DFT results

Compound	Symmetry	Theory	Remark	ΔH<sub>mix</sub> relative to ScRu (Pm-3m) and ScAl (Pm-3m) [meV/atom]
Sc<sub>2</sub>AlRu	P4/mmm, tetragonal	PBE	doubtful: the cell and its end members may not have kept one structure	-41.76